Calculated properties

compound	case	theory	remark	gallium 2p core-level binding energy minus its mean value in the film without defects [eV]
Ga2O3 in the amorphous state	Ga atom (with a share of the trapped electrons; neighbours O at 1.86, 1.87 and 1.93 Å; nearest metal Ga at 2.39 Å; 2.81 Å from the defect) at interstitial H (charge -1; as a hydroxyl; nearest metals Ga at 2.5 Å, Ga at 2.5 Å, Ga at 2.8 Å, Ga at 3.0 Å and Ga at 3.0 Å)	LAK ΔSCF on r2SCAN geometries	not checked against measurements; a learned potential made the glass; metals trap two of the electrons, and in HSE06 such forms are almost never as stable as charge +1; includes a lasting rearrangement of the glass; without the cell's charged background, about 0.2 eV higher per unit of positive charge	-0.71
amorphous In-Ga-Zn-O (In:Ga:Zn = 2:3:1)	Ga atom (neighbours O at 1.84, 2.00, 2.03 and 2.10 Å; H at 1.61 Å; nearest metal In at 3.08 Å; 1.61 Å from the defect) at an O vacancy holding one H (charge +1; as H on metal; the missing O was bonded to 1 In and 2 Ga; nearest metals Ga at 1.8 Å, In at 2.2 Å, Ga at 2.9 Å, Ga at 3.4 Å and Ga at 3.6 Å)	r2SCAN ΔSCF	not checked against measurements; a learned potential made the glass; includes a lasting rearrangement of the glass; without the cell's charged background, about 0.2 eV higher per unit of positive charge	0.28
amorphous In-Ga-Zn oxide (In:Ga:Zn = 1:1:2)	Ga atom (with a share of the trapped electrons; neighbours O at 1.87, 1.88 and 1.89 Å; nearest metal Ga at 2.55 Å; 1.83 Å from the defect) at an O vacancy (charge 0; the missing O was bonded to 2 Ga and 1 Zn; nearest metals Ga at 1.5 Å, Ga at 1.8 Å, Ga at 3.2 Å, Zn at 3.3 Å and Zn at 3.4 Å)	HSE06 ΔSCF on r2SCAN geometries	not checked against measurements; a learned potential made the glass; includes a lasting rearrangement of the glass	-0.64
low-density non-crystalline InGaZnO4 (mass density 5.53 g/cm³)	Ga atom (with a share of the trapped electrons; neighbours O at 1.81, 1.85 and 1.89 Å; nearest metal Zn at 2.59 Å; 1.56 Å from the defect) at an O vacancy (charge 0; the missing O was bonded to 1 In, 1 Ga and 1 Zn; nearest metals Ga at 1.6 Å, In at 1.8 Å, Zn at 1.9 Å, Zn at 3.1 Å and Zn at 3.1 Å)	HSE06 ΔSCF on r2SCAN geometries	not checked against measurements; a learned potential made the glass; includes a lasting rearrangement of the glass	-0.60